- a free-standing (101) film of 6 cation layers cut from tetragonal (P42/nmc) Hf0.5Zr0.5O2, indexed on a 3.6 × 3.6 × 5.2 Å cell, Hf and Zr in alternate planes, bare, doped with 1 Ta for Hf and 1 N for O per 45 Å² cell, dopants in the middle layers: r2SCAN+rVV10 (remark: not checked against measurements; the doped film is only metastable; the k-mesh can miss a band edge) ionisation energy (mean of both faces) 7.13 eV, electron affinity (mean of both faces) 3.00 eV, calculated band gap (counting any surface states) 4.1 eV
- freestanding (001)-oriented monoclinic ZrO2 (P21/c) thin film with a thickness of 6 cation layers, (2×1) supercell, clean surfaces, 2 N_O + 1 V_O per 54 Å², dopants in the outermost cation layer: r2SCAN+rVV10 (remark: not checked against measurements; the k-mesh can miss a band edge) ionisation energy (face near the dopants) 6.80 eV, ionisation energy (far face) 7.52 eV, electron affinity (face near the dopants) 3.15 eV, electron affinity (far face) 3.87 eV, calculated band gap (counting any surface states) 3.6 eV
- a free-standing (10-11) film of 6 cation layers cut from hexagonal (P-3m1) La2O3, indexed on a 3.9 × 3.9 × 6.1 Å cell, 2×1 cell, with 5 H2O taken up on each face per 55 Å² cell: one-shot HSE06 on r2SCAN+rVV10 orbitals and geometries (remark: this method missed its lab check; sensitive to the arrangement of H; the k-mesh can miss a band edge) ionisation energy (from the bulk band edge, mean of both faces) 6.47 eV